1. CuLaTe2 (space group Pnma): DD-r2SCANH with spin-orbit coupling excess of the least direct gap over the band gap by DD-r2SCANH 0.00 eV
2. As2CuGaK2 (space group P42/m): DD-r2SCANH with spin-orbit coupling excess of the least direct gap over the band gap by DD-r2SCANH 0.37 eV
3. Hg2Zn3Sn5P10 (space group Fdd2): DD-r2SCANH with spin-orbit coupling excess of the least direct gap over the band gap by DD-r2SCANH 0.00 eV
4. CuMgSi3N5 (space group Cc): DD-r2SCANH with spin-orbit coupling excess of the least direct gap over the band gap by DD-r2SCANH 0.00 eV